{"compound": "gaseous OsO3⁺", "system": "doublet, cation of: osmium trioxide", "method": "ωB97X-D3(BJ)", "Os partial atomic charge (Hirshfeld) [e]": 1.19, "q_Hirshfeld per O atom [e]": -0.06, "integrated spin density on the Os atom (Hirshfeld partitioning)": 0.73, "Hirshfeld spin population ρ_spin of each O": 0.09}
{"compound": "aqueous half-reaction [MoOCl2(OH)2(H2O)]⁻ + e⁻ ⇌ [MoCl2(OH)4]²⁻", "method": "PBE0-D3(BJ)/SMD//B3LYP-D4 with no outer waters and a literature proton hydration energy", "remark": "the same calculation in ωB97M-V/SMD missed its lab check; the method's mean absolute error on like measurements is 0.38 V", "standard reduction potential vs. SHE [V]": -0.94}
{"compound": "amorphous Si3N4 with surface densities of 4.3 NH2 and 4.3 NH per nm²", "system": "(ethylcyclopentadienyl)(pyrrolyl)ruthenium adsorbed on a full inhibitor layer of acetic acid (bound by AcOH + NH2* → C2H3O2* + NH3; 4.3 per nm²), less one molecule per cell,, A = 1.16 nm², P = 10 Pa", "method": "transition-state theory on ωB97M-V//r2SCAN+rVV10", "remark": "not checked against measurements; one patch of a glass that a learned potential made; the slab has a lower form; with estimated vibrations", "log10 of the fractional coverage of physisorbed or chemisorbed intact molecules in equilibrium with the gas at 250 °C, not counting reactions": -3.3}
{"compound": "quartz (O2Si)", "space_group": "P3221", "system": "interstitial silicon, charge +2, C1 symmetry, local vibrational mode: the 3rd highest of 3 found about its light atoms, mostly of atoms other than the defect's Si, in a phonon gap", "method": "HSE06 at r2SCAN's lattice", "remark": "its lab check passed, but had no case like this; further local modes may be missing", "wave number within the harmonic approximation [cm⁻¹]": 938}